DFT results

hexagonal MoRu5 (No. 189)
functional: PET-OMAD-S (machine-learned potential)
E_f: -0.02 eV/atom